First-principles data

[PET-OMat-S (machine-learned potential)] Pt2NiGe3 (space group R3m) (remark: without LO-TO splitting): maximum zone-center phonon frequency (no LO-TO splitting) = 230 cm-1
[PBEsol] Fe2Pt3Pd2 (space group C2/m), 120° magnetic spiral: maximum local spin moment = 2.872 μB, energy difference E − E(ferromagnetic start) = 170.9 meV per Fe atom, D(E) averaged from about 0.4 eV below to about 0.4 eV above E_F = 1.271 states/eV per atom